First-principles data

At the SevenNet-l3i5 (machine-learned potential) level, a neutral Cu vacancy in Hf2AgCu (P4mm) (32-atom cell, from the pure elements) shows a ΔE$_f$ of 1.01 eV. According to optB86b-vdW, a neutral Mo-on-Ni antisite (site 3 of 3) in MoNi7 (P-6m2) (24-atom cell, Mo-rich) (remark: doubtful: it includes the strain energy of another functional's geometry) has a ΔE$_f$ of 0.40 eV.